Calculated properties

Within r2SCAN meta-GGA, interstitial O2 in a-InGaZnO4 (adjacent to a void, where the charge 0 state is a triplet O2 molecule with no metal bound to either O) (remark: a learned potential made the glass; not checked against measurements, and a related check on crystals missed; one site in one model; includes a lasting rearrangement of the glass) is found to have a trap depth Ec − Et (0/2-) of 0.29 eV, a trap depth Ec − Et (0/-) of 0.30 eV and a trap depth Ec − Et (-/2-) of 0.28 eV.